Calculated properties

| Formula | Space group | Method | Result |
|---|---|---|---|
| GaAlTeO6 | P42nm | DFT (r2SCAN) | second-order elastic constant C11 305 GPa; second-order elastic constant C12 174 GPa; second-order elastic constant C13 144 GPa; second-order elastic constant C33 488 GPa; second-order elastic constant C44 134 GPa; second-order elastic constant C66 217 GPa |
| SrMg2CrN4 | Pmn21 | DFT (r2SCAN) | second-order elastic constant C11 184 GPa; second-order elastic constant C12 115 GPa; second-order elastic constant C13 94.7 GPa; second-order elastic constant C22 138 GPa; second-order elastic constant C23 50.1 GPa; second-order elastic constant C33 206 GPa |